Calculated properties

According to DFT-PBEsol, neutral silver on the zirconium site (AgZr) in ZrAg (R-3m) (32-atom cell) has a N(E) within ~0.4 eV of E_F of 0.860 states/eV per atom.
According to DFT (r2SCAN), the (100) surface of RuB2 (Pmmn) (10.0 Å film) has an E_vac − E_F of 5.0 eV.
At the DFT-PBEsol level, the BaNa2S2(11-20) surface (P-3m1) (11.4 Å film) shows a surface energy γ of 0.5 J/m2.
According to DFT-PBEsol, PdPt3 (Pm-3m) has a K_0 of 270 GPa.